LaV0.5Sc0.5O3 (Pnma), random alloy by HSE06 → calculated E_gap 2.72 eV